First-principles data

HgZn<sub>4</sub>STe<sub>4</sub>(100) surface (Imm2), film thickness 6.4 Å / r²SCAN / electron affinity (EA) 3.66 eV
MnNiSn(110) surface (F-43m), film thickness 6.1 Å / SevenNet-0 (machine-learned potential) / surface energy γ 1.10 J m⁻²